First-principles data

HSE06 predicts that triclinic Ga1 Ge1 Na1 S3 Se1 (P1) has an E_f of -0.76 eV atom⁻¹.

PBEsol gives rhombohedral Au3 B2 (R-3c) a density of electronic states g(E) within roughly 0.2 eV on either side of the Fermi level of 0.260 states/eV per atom.

PBEsol predicts that monoclinic Hf1 Nb1 O7 Si2 (C2) has an E_f of -2.66 eV atom⁻¹.

GAM predicts that PbSnSTe (P2/m) has a V/N of 32.4 Å³ per atom.

PET-OMAD-S (machine-learned potential) gives triclinic Cu2 S3 Se1 Si1 (P1) a Hill shear modulus of 15.28 GPa, a Hill Young's modulus E_H of 41.24 GPa, a Poisson's ratio (Voigt–Reuss–Hill average) of 0.350, a longitudinal acoustic velocity (polycrystalline average) of 3.967 km s⁻¹, a v_t (polycrystal) of 1.906 km s⁻¹ and a Debye temperature from elastic wave velocities of 240.6 K.

PBEsol gives SrErAu2Ga2 (P-3m1) a crystallographic density D_x of 9.832 g/cm3, an average nearest-neighbor distance ⟨d_NN⟩ of 2.825 angstrom, a length of lattice vector a of 4.545 angstrom, a c-axis lattice parameter of 7.442 angstrom and a mean distance d_avg of the 12 nearest atoms from the Er site of 3.046 angstrom.

PET-OMAD-S (machine-learned potential) predicts that cubic As1 Au1 Ca2 (Fm-3m) has a longitudinal acoustic velocity (polycrystalline average) of 3.834 km s⁻¹, a v_t (polycrystal) of 2.191 km s⁻¹ and a Debye temperature from elastic wave velocities of 255.5 K.

OFR2 predicts that orthorhombic Hg1 Pb1 Te2 (Pmn2_1) (under 1 GPa pressure) has a V/N of 30.8 Å³ per atom.

mBEEF predicts that cubic Al1 Fe1 Ni1 Ta1 (F-43m) has an E_f of -0.47 eV atom⁻¹.

DSH gives monoclinic Cd1 S1 Se2 Te3 Zn5 (Cm) a calculated E_g of 2.04 eV.

PBEsol predicts that orthorhombic Ag1 Au2 In2 Pd3 (C222) has a density of electronic states g(E) within roughly 0.2 eV on either side of the Fermi level of 0.353 states/eV per atom, a Hill shear modulus of 32.63 GPa, a Hill Young's modulus E_H of 91.34 GPa, a Poisson's ratio (Voigt–Reuss–Hill average) of 0.400, a longitudinal acoustic velocity (polycrystalline average) of 3.856 km s⁻¹ and a v_t (polycrystal) of 1.577 km s⁻¹.

r²SCAN predicts that chalcopyrite CuGaS2 (I-42d) has an E_f of -0.73 eV atom⁻¹.

r²SCAN predicts that rhombohedral F6 Pb1 Pd1 (R-3m) has an E_f of -1.90 eV atom⁻¹.

LDA gives trigonal Cu1 W2 (P-3m1) a V/N of 14.2 Å³ per atom.

HSE06 gives Cs2AcLaS4 (P2/m) an average bond length from S to its 3 closest atoms of 2.969 angstrom.

MACE-MPA-0 (machine-learned potential) predicts that orthorhombic bismuth metasilicate (Bi2SiO5) (Cmc2_1) has an E_f of -2.02 eV atom⁻¹.